First-principles data

## YGa0.75Lu0.25O3/La0.5Y0.5ScO3 on SrTiO3(001)
a dielectric-dependent hybrid with spin–orbit coupling results
calculated first layer's gap: 6.089 eV
calculated second layer's gap: 6.366 eV

## LaScO3/La0.5Y0.5Al0.5Lu0.5O3 on La0.5Y0.5Al0.5Lu0.5O3(001)
a dielectric-dependent hybrid with spin–orbit coupling results
calculated first layer's gap: 6.212 eV
calculated second layer's gap: 6.873 eV

## In0.25Al0.6875Ga0.0625N/In0.1875Al0.5Ga0.3125N on GaN(10−10)
HSE06 with spin–orbit coupling results
calculated first layer's gap: 3.551 eV
calculated second layer's gap: 3.407 eV

## GaN/In<sub>x</sub>Al<sub>1−x</sub>N (x = 0.25) interface grown on GaN(10−10)
HSE06 with spin–orbit coupling results
calculated first layer's gap: 3.222 eV

## KTaO<sub>3</sub>/La<sub>0.5</sub>Y<sub>0.5</sub>Sc<sub>0.5</sub>Lu<sub>0.5</sub>O<sub>3</sub> interface grown on La<sub>0.5</sub>Y<sub>0.5</sub>Sc<sub>0.5</sub>Lu<sub>0.5</sub>O<sub>3</sub>(001)
a dielectric-dependent hybrid with spin–orbit coupling results
calculated first layer's gap: 3.623 eV
calculated second layer's gap: 6.454 eV